* gas-phase protolysis MoCp(CO)2(NO) + HI → MoI(CO)2(NO) + CpH: transition-state theory with Eckart tunneling on PW6B95-D3(BJ)//ωB97X-D3(BJ) (remark: the same calculation in ωB97M-V missed its lab check on rates) log₁₀[k∞(100 °C)/(cm³ molec⁻¹ s⁻¹)] -27.2, log₁₀[k∞(200 °C)/(cm³ molec⁻¹ s⁻¹)] -24.5, log₁₀[k∞(300 °C)/(cm³ molec⁻¹ s⁻¹)] -22.7, log₁₀[k∞(400 °C)/(cm³ molec⁻¹ s⁻¹)] -21.4
* gas-phase reaction MoOF4 + HOSiH2OSiH2OH → MoO(OSiH2OSiH2OH)F3 + HF, path: proton relay through the neighboring OH; second reactant: a molecular model of a pair of neighbouring silanols; surface modeled: silica: transition-state theory with Eckart tunneling on ωB97M-V//ωB97X-D3(BJ) (remark: not checked against measurements; the direct proton transfer may be lower; overstated, as the saddle lies below the reactants) log₁₀[k∞(100 °C)/(cm³ molec⁻¹ s⁻¹)] -16.2, log₁₀[k∞(200 °C)/(cm³ molec⁻¹ s⁻¹)] -16.3, log₁₀[k∞(300 °C)/(cm³ molec⁻¹ s⁻¹)] -16.3, log₁₀[k∞(400 °C)/(cm³ molec⁻¹ s⁻¹)] -16.3
* gas-phase reaction RuO4 + SiCl(OSiH3)3 → RuO3(OSi(OSiH3)3)Cl, second reactant: a molecular model of a chloride; surface modeled: silica: transition-state theory with Eckart tunneling on r²SCAN-D4//ωB97X-D3(BJ) (remark: not checked against measurements) log₁₀[k∞(100 °C)/(cm³ molec⁻¹ s⁻¹)] -33.3, log₁₀[k∞(200 °C)/(cm³ molec⁻¹ s⁻¹)] -29.6, log₁₀[k∞(300 °C)/(cm³ molec⁻¹ s⁻¹)] -27.2, log₁₀[k∞(400 °C)/(cm³ molec⁻¹ s⁻¹)] -25.4
* gas-phase silylation Pt(MeCp)(CH3)3 + Si2H6 → Pt(MeCp)(SiH3)(CH3)2 + SiH3CH3: transition-state theory with Eckart tunneling on PBE0-D3(BJ)//ωB97X-D3(BJ) (remark: not checked against measurements; part of the path wasn't followed, so the barrier may be higher; a far lower saddle may exist) log₁₀[k∞(100 °C)/(cm³ molec⁻¹ s⁻¹)] -36.9, log₁₀[k∞(200 °C)/(cm³ molec⁻¹ s⁻¹)] -32.6, log₁₀[k∞(300 °C)/(cm³ molec⁻¹ s⁻¹)] -29.8, log₁₀[k∞(400 °C)/(cm³ molec⁻¹ s⁻¹)] -27.7
* protolytic elimination of C₂H₆ from Ga(C₂H₅)₃ + HCOOH to form Ga(C₂H₅)₂(HCOO) in the gas phase: transition-state theory with Eckart tunneling on PW6B95-D3(BJ)//ωB97X-D3(BJ) (remark: the same calculation in ωB97M-V missed its lab check on rates; overstated, as the saddle lies below the reactants) log₁₀[k∞(100 °C)/(cm³ molec⁻¹ s⁻¹)] -11.8, log₁₀[k∞(200 °C)/(cm³ molec⁻¹ s⁻¹)] -12.5, log₁₀[k∞(300 °C)/(cm³ molec⁻¹ s⁻¹)] -12.9, log₁₀[k∞(400 °C)/(cm³ molec⁻¹ s⁻¹)] -13.2
* gas-phase ligand exchange Ru(acac)2(CO)2 + Si2H6 → RuH(acac)(CO)2 + CH3C(O)CHC(CH3)OSiH2SiH3, acac: acetylacetonate: transition-state theory with Eckart tunneling on PBE0-D3(BJ)//ωB97X-D3(BJ) (remark: not checked against measurements; part of the path wasn't followed, so the barrier may be higher) log₁₀[k∞(100 °C)/(cm³ molec⁻¹ s⁻¹)] -29.0, log₁₀[k∞(200 °C)/(cm³ molec⁻¹ s⁻¹)] -25.9, log₁₀[k∞(300 °C)/(cm³ molec⁻¹ s⁻¹)] -23.9, log₁₀[k∞(400 °C)/(cm³ molec⁻¹ s⁻¹)] -22.5
* the gas-phase silylation TiF4 + Si2Cl6 → Ti(SiCl3)F3 + SiCl3F: transition-state theory with Eckart tunneling on PW6B95-D3(BJ)//ωB97X-D3(BJ) (remark: not checked against measurements; a far lower saddle may exist; another path may be far faster) log₁₀[k∞(100 °C)/(cm³ molec⁻¹ s⁻¹)] -40.0, log₁₀[k∞(200 °C)/(cm³ molec⁻¹ s⁻¹)] -34.6, log₁₀[k∞(300 °C)/(cm³ molec⁻¹ s⁻¹)] -31.1, log₁₀[k∞(400 °C)/(cm³ molec⁻¹ s⁻¹)] -28.6
* gas-phase reaction Mo(MeCp)(CO)(NO) + Si(NH2)4 → MoH(NHSi(NH2)3)(MeCp)(CO)(NO), second reactant: a molecular model of an amino group; surface modeled: silicon nitride: transition-state theory with Eckart tunneling on PW6B95-D3(BJ)//ωB97X-D3(BJ) (remark: not checked against measurements; the pair may be trapped as a complex) log₁₀[k∞(100 °C)/(cm³ molec⁻¹ s⁻¹)] -14.8, log₁₀[k∞(200 °C)/(cm³ molec⁻¹ s⁻¹)] -14.9, log₁₀[k∞(300 °C)/(cm³ molec⁻¹ s⁻¹)] -14.9, log₁₀[k∞(400 °C)/(cm³ molec⁻¹ s⁻¹)] -14.9
* gas-phase reaction MoOF4 + Si(OH)(CH3)(OSiH3)2 → Mo(OSi(CH3)(OSiH3)2)(OH)F4, second reactant: a molecular model of a silanol beside a methyl; surface modeled: a low-k organosilicate: transition-state theory with Eckart tunneling on PW6B95-D3(BJ)//ωB97X-D3(BJ) (remark: not checked against measurements) log₁₀[k∞(100 °C)/(cm³ molec⁻¹ s⁻¹)] -26.8, log₁₀[k∞(200 °C)/(cm³ molec⁻¹ s⁻¹)] -24.7, log₁₀[k∞(300 °C)/(cm³ molec⁻¹ s⁻¹)] -23.3, log₁₀[k∞(400 °C)/(cm³ molec⁻¹ s⁻¹)] -22.3
* gas-phase abstraction reaction of SiH₂Cl₂ with NH₂ to give SiHCl₂ and NH₃: transition-state theory with Eckart tunneling on ωB97M-V//ωB97X-D3(BJ) log₁₀[k∞(100 °C)/(cm³ molec⁻¹ s⁻¹)] -14.8, log₁₀[k∞(200 °C)/(cm³ molec⁻¹ s⁻¹)] -14.4, log₁₀[k∞(300 °C)/(cm³ molec⁻¹ s⁻¹)] -14.0, log₁₀[k∞(400 °C)/(cm³ molec⁻¹ s⁻¹)] -13.8
* gas-phase reaction Al(CH3CH(CH3)O)(CH3)2 + SiCl(OSiH3)3 → Al(CH3)2Cl + Si(OSiH3)3(OCH(CH3)2), second reactant: a molecular model of a chloride; surface modeled: silica: transition-state theory with Eckart tunneling on r²SCAN-D4//ωB97X-D3(BJ) (remark: not checked against measurements; overstated, as the saddle lies below the reactants) log₁₀[k∞(100 °C)/(cm³ molec⁻¹ s⁻¹)] -15.8, log₁₀[k∞(200 °C)/(cm³ molec⁻¹ s⁻¹)] -16.3, log₁₀[k∞(300 °C)/(cm³ molec⁻¹ s⁻¹)] -16.6, log₁₀[k∞(400 °C)/(cm³ molec⁻¹ s⁻¹)] -16.7
* protolytic elimination of HBr from SiBr₄ + N₂H₄ to form SiBr₃NHNH₂ in the gas phase: transition-state theory with Eckart tunneling on CCSD(T)//ωB97X-D3(BJ) (remark: the same calculation in ωB97M-V missed its lab check on rates; its basis overbinds saddles with such heavy atoms, so the barrier is probably too low) log₁₀[k∞(100 °C)/(cm³ molec⁻¹ s⁻¹)] -20.1, log₁₀[k∞(200 °C)/(cm³ molec⁻¹ s⁻¹)] -18.9, log₁₀[k∞(300 °C)/(cm³ molec⁻¹ s⁻¹)] -18.1, log₁₀[k∞(400 °C)/(cm³ molec⁻¹ s⁻¹)] -17.5
* exchange reaction MoO₂I₂(g) + Zn(C₂H₅)₂(g) → MoO₂(C₂H₅)I(g) + Zn(C₂H₅)I(g): transition-state theory with Eckart tunneling on ωB97M-V//ωB97X-D3(BJ) (remark: not checked against measurements) log₁₀[k∞(100 °C)/(cm³ molec⁻¹ s⁻¹)] -17.4, log₁₀[k∞(200 °C)/(cm³ molec⁻¹ s⁻¹)] -17.1, log₁₀[k∞(300 °C)/(cm³ molec⁻¹ s⁻¹)] -17.0, log₁₀[k∞(400 °C)/(cm³ molec⁻¹ s⁻¹)] -16.9
* gas-phase abstraction reaction of Ga(CH₃)₃ with OH to give Ga(CH₂)(CH₃)₂ and H₂O: transition-state theory with Eckart tunneling on r²SCAN-D4//ωB97X-D3(BJ) (remark: in ωB97M-V at 300 °C it's limited by collisions, so only an upper bound; overstated, as the saddle lies below the reactants) log₁₀[k∞(100 °C)/(cm³ molec⁻¹ s⁻¹)] -9.2, log₁₀[k∞(200 °C)/(cm³ molec⁻¹ s⁻¹)] -9.2, log₁₀[k∞(300 °C)/(cm³ molec⁻¹ s⁻¹)] -9.1, log₁₀[k∞(400 °C)/(cm³ molec⁻¹ s⁻¹)] -9.1
* exchange reaction Rh(CH₂CHCH₂)(CO)₂(g) + AlH₃(g) → RhH(CO)₂(g) + AlH₂(CH₂CHCH₂)(g): transition-state theory with Eckart tunneling on PW6B95-D3(BJ)//ωB97X-D3(BJ) (remark: not checked against measurements; in ωB97M-V at 300 °C it's limited by the products' separation, so only an upper bound; overstated, as the saddle lies below the reactants) log₁₀[k∞(100 °C)/(cm³ molec⁻¹ s⁻¹)] -18.8, log₁₀[k∞(200 °C)/(cm³ molec⁻¹ s⁻¹)] -16.2, log₁₀[k∞(300 °C)/(cm³ molec⁻¹ s⁻¹)] -14.5, log₁₀[k∞(400 °C)/(cm³ molec⁻¹ s⁻¹)] -13.3
* formation of MoH(SiH₃O)Cl₃ from MoOCl₃ and SiH₄ via gas-phase addition: transition-state theory with Eckart tunneling on PW6B95-D3(BJ)//ωB97X-D3(BJ) (remark: not checked against measurements; may be far slower at low pressure) log₁₀[k∞(100 °C)/(cm³ molec⁻¹ s⁻¹)] -23.2, log₁₀[k∞(200 °C)/(cm³ molec⁻¹ s⁻¹)] -21.2, log₁₀[k∞(300 °C)/(cm³ molec⁻¹ s⁻¹)] -19.8, log₁₀[k∞(400 °C)/(cm³ molec⁻¹ s⁻¹)] -18.9